{"formula": "ordered MgHfAs0.5P1.5", "sg": "Pm", "case": "under 3 GPa", "xc": "r2SCAN", "density of states within about 0.2 eV of the Fermi energy [states/eV per atom]": 0.136}
{"formula": "V2Co3Ni", "sg": "Cmmm", "case": "under 2.5 GPa", "xc": "WC", "density of states within about 0.2 eV of the Fermi energy [states/eV per atom]": 1.149}
{"formula": "MnNi3Ga2", "sg": "P-3m1", "case": "+1.5% biaxial (0001) strain at constant perpendicular cell length", "xc": "AM05", "density of states within about 0.2 eV of the Fermi energy [states/eV per atom]": 0.612, "spin polarization around the Fermi energy [%]": -24.43, "maximum local spin moment [μB]": 3.407}
{"formula": "Ti2Cd", "sg": "I4/mmm", "xc": "MS0", "density of states within about 0.2 eV of the Fermi energy [states/eV per atom]": 0.625, "mean Fermi velocity ⟨vF⟩ [10⁵ m/s]": 2.709}
{"formula": "AlZrZn2", "sg": "P4/mmm", "xc": "SOGGA", "density of states within about 0.2 eV of the Fermi energy [states/eV per atom]": 0.471, "mean Fermi velocity ⟨vF⟩ [10⁵ m/s]": 5.747}
{"formula": "AuCu", "sg": "I41/amd", "xc": "MS1", "density of states within about 0.2 eV of the Fermi energy [states/eV per atom]": 0.288, "mean Fermi velocity ⟨vF⟩ [10⁵ m/s]": 11.12}
{"formula": "ordered Sn2.5Si1.5C", "sg": "R3m", "xc": "PBEsol", "density of states within about 0.2 eV of the Fermi energy [states/eV per atom]": 0.309}
{"formula": "D03 Cu3Al", "case": "+1.5% strain along the [111] axis, no transverse cell relaxation", "xc": "HSE06", "density of states within about 0.2 eV of the Fermi energy [states/eV per atom]": 0.223, "mean Fermi velocity ⟨vF⟩ [10⁵ m/s]": 14.26, "strain energy Es [meV atom⁻¹]": 1.799, "σ_uniaxial (tensile > 0) [GPa]": 3.357}
{"formula": "Zr3SiSe", "sg": "Cmcm", "xc": "rSCAN", "density of states within about 0.2 eV of the Fermi energy [states/eV per atom]": 0.473}
{"formula": "Sr2CuSi", "sg": "Amm2", "xc": "PBEsol+SOC", "density of states within about 0.2 eV of the Fermi energy [states/eV per atom]": 0.584, "mean Fermi velocity ⟨vF⟩ [10⁵ m/s]": 3.505}
{"formula": "Ca2Pt2CoNiP4", "sg": "C222", "xc": "PBEsol", "density of states within about 0.2 eV of the Fermi energy [states/eV per atom]": 0.525, "spin polarization around the Fermi energy [%]": -18.65, "modulus of rigidity (Hill average) [GPa]": 58.07, "Young's modulus (Voigt–Reuss–Hill average) [GPa]": 151.9, "maximum local spin moment [μB]": 0.914, "Poisson's ratio (Voigt–Reuss–Hill average)": 0.308}
{"formula": "MoPt2Cu", "sg": "P4/mmm", "xc": "MS-B86bl", "density of states within about 0.2 eV of the Fermi energy [states/eV per atom]": 0.494, "mean Fermi velocity ⟨vF⟩ [10⁵ m/s]": 5.662}